Computed values

## triclinic C18H17FO2S (P-1, #2)
r²SCAN+rVV10 shifted to the HSE06 gap results
static refractive index n(0): 1.79
electronic dielectric constant: 3.20
refractive index n (λ = 589 nm): 1.84
birefringence Δn at long wavelengths: 0.213
birefringence Δn at 589 nm: 0.243
Abbe number V_d: 21

## VPO4 (Pnma)
r²SCAN+U shifted to the HSE06 gap results
static refractive index n(0): 1.82
electronic dielectric constant: 3.33
refractive index n (λ = 589 nm): 1.86
birefringence Δn at long wavelengths: 0.045
birefringence Δn at 589 nm: 0.051
Abbe number V_d: 35

## SrCaP2 (P-62m)
r²SCAN+rVV10 shifted to the HSE06 gap results
static refractive index n(0): 2.65
electronic dielectric constant: 7.00
refractive index n (λ = 589 nm): 3.14
birefringence Δn at long wavelengths: 0.492
birefringence Δn at 589 nm: 0.849
lowest photon energy with direct absorption coefficient α_dir ≥ 1 μm⁻¹: 1.91 eV

## Na2CaZnAs2 (Pmc21)
r²SCAN shifted to the HSE06 gap results
static refractive index n(0): 3.01
electronic dielectric constant: 9.09
refractive index n (λ = 589 nm): 3.49
birefringence Δn at long wavelengths: 0.096
birefringence Δn at 589 nm: 0.229
lowest photon energy with direct absorption coefficient α_dir ≥ 1 μm⁻¹: 1.08 eV